First-principles data

double perovskite Ba2MgTeO6 by DFT (PBEsol) → bulk modulus B 125 GPa
Cs2 Na1 Nb1 Se4 (I-42m, tetragonal) by r2SCAN meta-GGA → average volume per atom 36 Å^3/atom
F2 O6 P2 Te1 (P-3, trigonal), +1% isotropic strain within the (0001) plane by SevenNet-0+D3(BJ) (machine-learned potential) → average volume per atom 15 Å^3/atom
Fe1 La1 Sr1 (Cmcm, orthorhombic) by HSE06 hybrid DFT (remark: doubtful: it relaxed to a cell whose proportions differ from the given one's by over 8%) → electronic density of states near the Fermi level (within about 0.2 eV) 0.623 states/eV per atom, degree of spin polarisation around E_F -1.07 %, maximum spin magnetic moment on a single atom 3.170 μB
B3 Pt1 (P-6m2, hexagonal) by r2SCAN+SOC → electronic density of states near the Fermi level (within about 0.2 eV) 0.287 states/eV per atom, mean Fermi speed 5.824 10⁵ m/s
MgZnO2 (I41/amd) by PBEsol on HSE06 bands+SOC → directionally averaged electron mobility at 300 K 249.7 cm² V⁻¹ s⁻¹, electron mobility perpendicular to the c axis at 300 K 259.7 cm² V⁻¹ s⁻¹, electron mobility (∥ c, 300 K) 229.7 cm² V⁻¹ s⁻¹, electron mobility at 300 K averaged over directions in the strained plane 259.7 cm² V⁻¹ s⁻¹, electron mobility μ_e normal to the strain plane at 300 K 229.7 cm² V⁻¹ s⁻¹
Mo2 Pd1 Ti3 (P4/mmm, tetragonal) by r2SCAN meta-GGA → electronic density of states near the Fermi level (within about 0.2 eV) 1.003 states/eV per atom, directionally averaged bare plasma frequency 4.681 eV, in-plane Drude plasma frequency 5.077 eV, c-axis Drude plasma frequency 3.769 eV, direction-averaged resistivity scaling figure of merit (ρ_0λ) 9.007 10⁻¹⁶ Ω m², (ρλ)_ab 7.690 10⁻¹⁶ Ω m²
HfPdCu (I4mm) by r2SCAN meta-GGA → (ρλ)_ab 13.83 10⁻¹⁶ Ω m², product of resistivity and electron mean free path along the c direction 18.54 10⁻¹⁶ Ω m²
Ge1 Nb1 Ru1 (P-6m2, hexagonal) by HSE06 hybrid DFT → average volume per atom 15 Å^3/atom
Li2SrBr4 (C2/m) by r2SCAN+D3(BJ)-ATM → E_f -2.2 eV per atom
VPbO2 (R-3m) by HSE06 hybrid DFT → magnetic moment 0.5 μB per atom
Sn1 Te4 Zr1 (P3m1, trigonal) by vdW-DF3-opt1 → E_f -0.5 eV per atom